crystal  system  theory  remark  result
Ru at the Σ9 (221)[1-10] symmetric tilt grain boundary in fcc Ir  one solute atom per 0.89 nm²  RPBE  the same calculation in r2SCAN missed its lab check  segregation energy at the most stable site, relative to a substitutional site in bulk Ir (negative = favorable segregation) -0.05 eV
interfacial Zn in the Ir(111)/Ta-TaN(0001) coincidence interface (Ta-terminated TaN, WC structure type)  solute occupying the most compressed Ir site, one per 1.02 nm², surface cells matched 16:13, rotated by 13.9°, TaN strained 2.7% and 2.7%  r²SCAN  not checked against measurements; an idealized interface, with no sites tried inside the TaN  E_seg relative to a substitutional site in bulk Ir (negative if bound) -0.14 eV
Mn at the coincidence boundary between Ir (111) and TiN (001)  most open Ir site, solute density 1/1.02 nm⁻², coincidence cell 16:11, twist 4.3°, ε(TiN) = 3.6%, 0.3%  r²SCAN  not checked against measurements; an idealized interface, with no sites tried inside the TiN  E_seg relative to a substitutional site in bulk Ir (negative if bound) -0.06 eV
Mo at the Ir(111)/3C-SiC(111) coincidence interface with Si-terminated SiC  interfacial solute density of one atom per 0.77 nm², 4:3 surface cells in coincidence at 30°, SiC side strained by 1.9% and 1.9%  GGA-PBEsol  not checked against measurements; an idealized interface, with no sites tried inside the SiC  segregation energy at the most stable site, relative to a substitutional site in bulk Ir (negative = favorable segregation) -0.06 eV